We ran GGA-PBEsol on an isolated sheet of Sb₂Te₃ (antimony telluride) and found that its E_vac − E_VBM is 4.95 eV.

When tetragonal FePtNi₆ (space group #123) is calculated with PET-OMat-S (machine-learned potential), the formation energy per atom is -0.07 eV/atom.

When Pd (space group Fm-3m) is calculated with vdW-DF-cx, the stiffness matrix element C44 is 78.88 GPa. When Pd (Fm-3m) is measured, the C44 is 72 GPa (single crystal).

When monoclinic Ge₃SeTe₂ (space group #12) (pressure: 3 GPa) is calculated with HSE03, the calculated bandgap energy is 0.24 eV.